Computed values

Compound; Space group; Method; Remark; Result
Cs3KLi4O4; P1, No. 1; DFT (r2SCAN); -; reciprocal of the direction-averaged inverse hole effective mass 3.883 mₑ
MgScSn2; P4/mmm, No. 123; DFT-LDA; doubtful; average electron speed at the Fermi level 6.032 10⁵ m/s
LiSc2NbO6; R3, No. 146; hybrid DFT (HSE06); -; calculated minimum direct band gap 5.629 eV
Cs2LiSb; F-43m, No. 216; DFT (PBEsol); doubtful; "average electronic part of the relative permittivity 8.855; n_avg (long-wavelength limit, mean over directions) 2.976"